Q: What does rev-vdW-DF2 give for CH₂CH₂OH adsorbed on Ru(0001) with a precoverage of 9.8 CO nm⁻² (1.02 nm² cell)?
A: The O–H bond length in the adsorbate is 0.98 Å.